Calculated properties

## wurtzite ZnO (P63mc), vacancy of Zn, charge -1, spin 1/2, about Cs symmetry, nucleus: Zn with 4 O at 1.96 to 1.98 Å, 3.56 Å from the atom with the most spin
HSE results
remark: the isotropic part lacks core polarization
⁶⁷Zn principal hyperfine coupling constant (smallest in magnitude): -1.61 MHz
intermediate-magnitude principal value of the ⁶⁷Zn hyperfine tensor: -1.78 MHz
⁶⁷Zn principal hyperfine coupling constant (largest in magnitude): -2.00 MHz

## InGaZnO4 (P2/m), Mn on Ga's site, Ga and Zn ordered in rows, charge 0, spin 2, about Cs symmetry, nucleus: Zn with 4 O at 1.97 to 2.03 Å, 3.13 Å from the atom with the most spin, mean of 2 alike
HSE results
remark: the isotropic part lacks core polarization
⁶⁷Zn principal hyperfine coupling constant (smallest in magnitude): 1.71 MHz
intermediate-magnitude principal value of the ⁶⁷Zn hyperfine tensor: 1.74 MHz
⁶⁷Zn principal hyperfine coupling constant (largest in magnitude): 2.26 MHz